Calculations on the PdTiZr (001) surface (space group P4/nmm, no. 129) (10.5 Å thick) with LDA yield an electron work function of 4.29 eV.

Calculations on CdHg3Se2Te2 (space group R3m) with BEEF-vdW (remark: doubtful: it includes the strain energy of another functional's geometry) yield a formation energy from the elements of -0.15 eV/atom.

Calculations on Co_B in Tl₃BS₃ (space group P2₁/m, no. 11) (substitution level 1/4) with r2SCAN+rVV10 yield a cell parameter a of 5.434 Å, a cell length b of 9.805 Å, a cell parameter along the c axis of 6.631 Å, a doped-site bond distance d_avg, averaged over the 3 nearest neighbours of 2.123 Å and a relative change in volume per atom of 1.159 %.

With HSE06, we obtain for the MoSi₂O₆ (001) surface (space group C2/c, no. 15) (4.9 Å thick) a mean nearest-neighbour (NN) spacing of 1.676 Å, a slab thickness between the outermost nuclei of 4.986 Å and a shortest nearest-neighbor distance of 1.628 Å.

With PBEsol, we obtain for Ru2PtAg (space group R3m) (remark: without LO-TO splitting) a top zone-centre optical mode of 278 cm-1.

Calculations on the AlRu₃Ta₄ (110) surface (space group P4/mmm, no. 123) (10.6 Å thick) with HSEsol yield an electronic density of states near the Fermi level (within about 0.2 eV) of 0.364 states/eV per atom.

With HSE06, we obtain for GaNiFeNb (space group I4̄m2, no. 119) an electronic density of states near the Fermi level (within about 0.4 eV) of 0.184 states/eV per atom.

Calculations on Ta2RuPt (space group I4/mmm) with HSE06 yield an electronic density of states near the Fermi level (within about 0.2 eV) of 0.524 states/eV per atom and an avg. Fermi velocity v_F of 6.780 10⁵ m/s.

With rVV10, we obtain for SrPb2Br6 (space group C2/m) a m_e* of 0.43 m_0.

Calculations on Ta2W3S5Se5 (space group Cm) with TM yield an electronic density of states near the Fermi level (within about 0.4 eV) of 0.250 states/eV per atom.

With PBEsol, we obtain for a slab model of the (001) surface of NiY₂Si₂ (approximately 9 Å thick, indexed in the unit cell of the ordered structure) an electronic density of states near the Fermi level (within about 0.2 eV) of 0.541 states/eV per atom.

With PBEsol, we obtain for Cd_Nb in rock-salt NbC (substitution level 1/16) an electronic density of states near the Fermi level (within about 0.4 eV) of 0.370 states/eV per atom.

With AM05, we obtain for Zn substituting for Cu in AgCu2O4 (space group C2/c) (1 in 8) an electronic density of states near the Fermi level (within about 0.4 eV) of 0.414 states/eV per atom.

Calculations on Ni_Pd in In₄PdSr (space group P2₁/m, no. 11) (substitution level 1/4) with SOGGA (remark: doubtful: it includes the strain energy of another functional's geometry) yield a substitution energy of 0.80 eV.

With r2SCAN+rVV10, we obtain for the Ni₃Pt₂Co₂ (112̄0) surface (space group R3̄m, no. 166) (6.5 Å thick) an electronic density of states near the Fermi level (within about 0.2 eV) of 0.936 states/eV per atom, a spin polarization around the Fermi energy of -67.90 % and a max. atomic spin moment m_s of 2.169 μB.

Calculations on a neutral Ga vacancy in Sc2Co3Ga (space group R-3m) (24-atom cell, from the pure elements) with PET-OMat-S (machine-learned potential) yield a formation enthalpy of 2.71 eV.

With PBEsol, we obtain for the Fe₃VZr₂ (101̄0) surface (space group P6₃/mmc, no. 194) (8.7 Å thick) (remark: doubtful) an electron work function of 3.65 eV.

With PBEsol, we obtain for Bi_Pt in PtRb₂Te₂ (space group C2/m, no. 12) (substitution level 1/7) a net spin magnetisation per cell of 1 μB and a max. atomic spin moment m_s of 0.250 μB.

With PET-OMat-S (machine-learned potential), we obtain for ordered Ga₂SiSe₀.₅S₀.₅ (space group I4̄, no. 82) a formation energy from the elements of -0.26 eV/atom.

Calculations on BiSn₂Au₆ (space group C2/c, no. 15) with r2SCAN+D3(BJ) yield an electronic density of states near the Fermi level (within about 0.4 eV) of 0.346 states/eV per atom.

With r2SCAN, we obtain for the Ni₂Hf₂Mg (100) surface (space group P4/mbm, no. 127) (14.4 Å thick) an electron work function of 3.86 eV.

Calculations on the GaMnMg₂N₄ (110) surface (space group Pmn2₁, no. 31) (8.5 Å thick) with HISS yield a CBM depth below vacuum of 2.85 eV.

Calculations on IrPTe (space group Pmn2₁, no. 31) with SevenNet-l3i5 (machine-learned potential) yield a Hill shear modulus of 43.45 GPa, a Hill-averaged Young's modulus of 117.1 GPa, a polycrystalline Poisson's ratio ν (Hill average) of 0.348, a longitudinal wave speed c_L in a polycrystal of 4.327 km/s, a transverse wave speed c_T in a polycrystalline solid of 2.090 km/s and an elastic Debye temperature θ_D of 259.8 K.

Calculations on Cd_In in Ga₅InS₆ (space group P3m1, no. 156) (substitution level 1/4) with r2SCAN+D3(BJ)-ATM yield a net spin magnetisation per cell of 0.996 μB and a max. atomic spin moment m_s of 0.080 μB.